polar o-Hf₀.₅Zr₀.₅O₂ with 12.5% of the cations replaced by Ho and 3.12% of the O sites left vacant as compensation (stress-free, one quasi-random Hf14Zr14Ho4O62 cell, single domain, axis 1 the long one and 3 along the polarization as counted from fluorite) was studied in r²SCAN (remark: not checked against measurements), where its piezoelectric constant d31 equals 1.4 pm/V, its piezoelectric constant d32 equals -3.2 pm/V, its piezoelectric constant d15 equals 3.0 pm/V and its piezoelectric constant d24 equals 9.7 pm/V.
Ga- and V-codoped o-HfO₂ (Pca2₁), Ga at 9.38% and V at 9.38% of the cation sublattice (stress-free, one quasi-random Hf26Ga3V3O64 cell, single domain, axis 1 the long one and 3 along the polarization as counted from fluorite) was studied in DFT-LDA (remark: not checked against measurements; uncertain, as one strain is very soft), where its piezoelectric constant d31 equals -2.2 pm/V, its piezoelectric constant d32 equals -3.9 pm/V, its piezoelectric constant d15 equals -2.2 pm/V and its piezoelectric constant d24 equals 9.1 pm/V.
Sc-doped wurtzite Zn₀.₆₇Mg₀.₃₃O with Sc on 8.33% of cation sites and charge-compensating vacancies on 4.17% of cation sites (stress-free, one quasi-random Zn26Mg16Sc4O48 cell, single domain) was studied in r²SCAN (remark: the same calculation in r2SCAN+rVV10 missed its lab check; uncertain, as one strain is very soft), where its piezoelectric constant d31 equals -15.9 pm/V and its piezoelectric constant d15 equals -7.3 pm/V.